Simulation summary

crystal & symmetry & theory & energy of mixing from Cu3TaS4 and Cu3TaSe4 in the P-43m structure [meV/atom] \\
\hline
Cu$_3$TaSe$_3$S & #160 & PET-OMat-S+D3(BJ) (machine-learned potential) & -2.946 \\